Computed values

crystal	method	remark	standard deviation over sites of the lowest single-hop barrier (charge 0, the O-O bond passes to another pair of O) [eV]
interstitial O in amorphous Ga-Zn oxide (Ga:Zn = 1:5)	DD-PBE0	a learned potential made the glass; not checked against measurements; it may sooner change its charge at most sites; a lower hop is often missed	0.32
interstitial O in amorphous In-Ga-Zn oxide (In:Ga:Zn = 1:3:2)	HSE06	a learned potential made the glass; not checked against measurements; it may sooner change its charge at most sites; a lower hop is often missed	0.23